DFT results

crystal  symmetry  method  result
MgNpBr6  C2/m, no. 12  r²SCAN+rVV10  hole density of states mass 8.4 m_e; effective density of valence states at 300 K 6.2e+20 per cm³; distance to the next valence band of its spin 0.00 eV
Ba2H2BrCl  P4mm, no. 99  r²SCAN shifted to the HSE06 gap  onset of direct absorption at 1 per μm 5.03 eV; calculated onset above band gap 0.67 eV; onset of direct absorption at 10 per μm 5.80 eV; direct absorption at 589 nm 0.00 per μm; efficiency of an ideal solar cell 0.5 μm thick by direct absorption 0.0 %
Nb5Cr4Mn  P4/mmm, no. 123  r2SCAN  net moment 0.29 μB per atom
MoO(P2O7)  C2/m, no. 12  r²SCAN+rVV10  elastic constant (C44) 71.8 GPa; elastic constant (C55) 43.8 GPa; elastic constant (C66) 26.4 GPa; elastic constant (C15) -14.9 GPa; elastic constant (C25) -21.5 GPa; elastic constant (C35) -44.9 GPa
NaAt  Fm-3m  r²SCAN+rVV10  energy above hull 0.0 meV/atom; density 5.42 g/cm³; formation energy with spin-orbit coupling -1.146 eV/atom
C11H10N4O3  P-1, no. 2  r²SCAN+rVV10  electron density of states mass 8.0 m_e; effective density of conduction states at 300 K 5.7e+20 per cm³; distance to the next conduction band 0.07 eV; hole mass 8.3 m_e; hole density of states mass 12 m_e; effective density of valence states at 300 K 1.1e+21 per cm³
C12H16Cl4CuN2  C2/c, no. 15  HSE06  calculated least direct gap 3.00 eV
Na4SrGe2Se6  C2, no. 5  r²SCAN+rVV10 shifted to the HSE06 gap  onset of direct absorption at 1 per μm 3.29 eV; calculated onset above band gap 0.21 eV; onset of direct absorption at 10 per μm 3.38 eV; direct absorption at 589 nm 0.00 per μm; efficiency of an ideal solar cell 0.5 μm thick by direct absorption 2.2 %
Ba2Ca  I4/mmm, no. 139  r2SCAN  density 2.95 g/cm³
CaAu4Ge2  C2/m, no. 12  r2SCAN  mean Bader charge (Ca) 1.49 e; mean Bader charge (Au) -0.48 e; mean Bader charge (Ge) 0.22 e
Zn4SeS3  P-43m, no. 215  r2SCAN  field gradient's asymmetry (S) 0.00; quadrupole coupling size (S) 2.51 MHz; highest NQR line (S) 1.26 MHz
LaSnGe2  P4/mmm, no. 123  r2SCAN  absorption of a small sphere in water (400 to 700 nm) 13 μm²/μm³; absorption of a small sphere in water (700 to 1350 nm) 2.8 μm²/μm³